| Compound | Space group | Theory | m<sub>h</sub>* (∥ b) [m_e] | Hole mass 13° off the bc-plane normal [m_e] | Hole effective mass at 13 degrees from the crystallographic c direction [m_e] |
|---|---|---|---|---|---|
| cesium thallium plutonium selenide CsTlPuSe<sub>3</sub> | P2<sub>1</sub>/m, #11 | r2SCAN+rVV10 | 2.4 | 4.7 | 7.0 |